crystal	symmetry	method	states at the Fermi level per eV per atom of its element (Ca 3d)	states at the Fermi level per eV per atom of its element (Pd 4d)	states at the Fermi level per eV per atom of its element (Ag 4d)
orthorhombic Ca-Pd-Ag compound Ca5PdAg2	Pbam	r2SCAN meta-GGA	0.44	0.049	0.022